{"formula": "wurtzite ZnSe", "sg": "P63mc", "experiment": "ZnSe (F-43m): formation enthalpy -159.1 kJ/mol (298 K)", "xc": "DFT-r2SCAN", "formation energy per atom [eV/atom]": -0.85}
{"formula": "tetragonal GeS2", "sg": "P42/nmc", "experiment": "GeS2 (phase not stated): formation enthalpy -125.4 kJ/mol (298 K)", "xc": "rev-vdW-DF2", "formation energy per atom [eV/atom]": -0.32}
{"formula": "trigonal Lu2TeO6", "sg": "P-31c", "xc": "DFT-PBE", "formation energy per atom [eV/atom]": -2.38}
{"formula": "orthorhombic Na2C2O5", "sg": "Imm2", "xc": "DFT-HSE06", "formation energy per atom [eV/atom]": -1.64}
{"formula": "Li4Al6O9", "sg": "P3m1", "case": "no spin", "xc": "DFT-r2SCAN", "formation energy per atom [eV/atom]": -2.73}
{"formula": "Sc3MnCo2C3", "sg": "Cccm", "xc": "DFT-r2SCAN", "formation energy per atom [eV/atom]": -0.37}
{"formula": "GdPd3H", "sg": "P4mm", "xc": "DFT-r2SCAN", "formation energy per atom [eV/atom]": -0.66}
{"formula": "orthorhombic ZnCa2As2", "sg": "Cmc21", "xc": "DFT-r2SCAN", "formation energy per atom [eV/atom]": -1.16}
{"formula": "YPdZnSi2", "sg": "I-4m2", "xc": "DFT-r2SCAN", "formation energy per atom [eV/atom]": -0.78}
{"formula": "orthorhombic CuCa2O3", "sg": "Immm", "xc": "DFT-PBEsol", "formation energy per atom [eV/atom]": -2.26}
{"formula": "triclinic Mn3Ni2O8", "sg": "P-1", "xc": "r²SCAN+U", "formation energy per atom [eV/atom]": -1.67}
{"formula": "cubic Co4Cu3NaO12", "sg": "Im-3", "xc": "DFT-r2SCAN", "formation energy per atom [eV/atom]": -1.05}
{"formula": "triclinic TiAgF6", "sg": "P-1", "xc": "r²SCAN+U", "formation energy per atom [eV/atom]": -2.75}
{"formula": "rhombohedral Al5NiScSi", "sg": "R3m", "xc": "DFT-r2SCAN", "formation energy per atom [eV/atom]": -0.29}
{"formula": "rhombohedral AuLu2TlSe4", "sg": "R-3m", "xc": "r²SCAN+rVV10", "formation energy per atom [eV/atom]": -1.30}
{"formula": "trigonal MgBa2I6", "sg": "P-3", "xc": "vdW-DF-cx", "formation energy per atom [eV/atom]": -1.57}
{"formula": "hexagonal V5Si3O", "sg": "P63/mcm", "xc": "DFT-PBE", "formation energy per atom [eV/atom]": -0.85}
{"formula": "monoclinic GdKGeS4", "sg": "P21", "xc": "DFT-PBE", "formation energy per atom [eV/atom]": -1.27}
{"formula": "trigonal C4N3Cl7", "sg": "P3", "xc": "r²SCAN+D4", "formation energy per atom [eV/atom]": -0.09}
{"formula": "BaIrIn2", "sg": "Cmcm", "case": "no spin", "xc": "DFT-r2SCAN", "formation energy per atom [eV/atom]": -0.50}
{"formula": "trigonal YLi3As2", "sg": "P-3m1", "xc": "DFT-PBE", "formation energy per atom [eV/atom]": -1.01}
{"formula": "tetragonal Rh2MgO6", "sg": "P42/mnm", "xc": "DFT-r2SCAN", "formation energy per atom [eV/atom]": -1.20}
{"formula": "KCu3S2", "sg": "C2/m", "xc": "DFT-r2SCAN", "formation energy per atom [eV/atom]": -0.57}
{"formula": "tetragonal ZrLuSb", "sg": "I4/mmm", "xc": "DFT-r2SCAN", "formation energy per atom [eV/atom]": -0.84}
{"formula": "monoclinic RuLi2H8", "sg": "Cm", "xc": "r²SCAN+rVV10", "formation energy per atom [eV/atom]": -0.23}
{"formula": "orthorhombic NiLuGe2", "sg": "Cmcm", "xc": "DFT-r2SCAN", "formation energy per atom [eV/atom]": -0.63}
{"formula": "tetragonal Ru4GdGe4Sb2", "sg": "I-42m", "xc": "DFT-r2SCAN", "formation energy per atom [eV/atom]": -0.43}
{"formula": "HfCo3B2", "sg": "P6/mmm", "case": "no spin", "xc": "DFT-PBE", "formation energy per atom [eV/atom]": -0.58}
{"formula": "Th6Mn23-type Fe23Zr6", "xc": "DFT-r2SCAN", "formation energy per atom [eV/atom]": -0.13}
{"formula": "monoclinic CrAgNaF6", "sg": "C2/c", "xc": "r²SCAN+U", "formation energy per atom [eV/atom]": -2.47}
{"formula": "Cs2Au3P2H", "sg": "R-3m", "xc": "r²SCAN+rVV10", "formation energy per atom [eV/atom]": -0.44}
{"formula": "MoSI", "sg": "F-43m", "xc": "r²SCAN+rVV10", "formation energy per atom [eV/atom]": -0.74}